{"formula": "one CO2 molecule on free-standing monolayer h-BN with a 16-atom hole (four rings, fused as in pyrene) whose 10 rim atoms each carry one H", "case": "the relaxed defect's two sides differ, and one is called the upper", "xc": "HSE06-D3(BJ) on r2SCAN+rVV10 geometries", "remark": "r2SCAN+rVV10 missed its lab check on the few such cases measured; partly strain, at r2SCAN+rVV10's lattice constant", "translocation barrier from the upper-side physisorption well [eV]": 0.083}